| Formula | Space group | Case | Functional | Remark | Isotropic hyperfine coupling constant a_iso for ¹¹⁵In [MHz] | b(¹¹⁵In) (A∥ = a + 2b) [MHz] |
|---|---|---|---|---|---|---|
| diamond-cubic germanium | - | indium substitutional complexed with a nitrogen substitutional, at the measured lattice, charge -1, spin 1/2, about C3v symmetry, nucleus: In with 1 N at 2.32 Å and 3 Ge at 2.60 Å, part of the defect, 3.46 Å from the atom with the most spin | PBEsol on HSE06 geometries | the cell is far too small for this state; sensitive to the k-mesh; rough, as it's sensitive to the k-mesh; the isotropic part lacks core polarization | -2.96 | 5.70 |
| bixbyite In2O3 | Ia-3 | C on O's site next to interstitial H, charge 0, spin 1/2, about C1 symmetry, nucleus: In with 5 O at 2.14 to 2.26 Å and 1 C at 2.20 Å, 2.2 Å from the atom with the most spin | PBEsol on HSE06 geometries | this charge is never the stable one; the isotropic part lacks core polarization | -93.1 | 10.4 |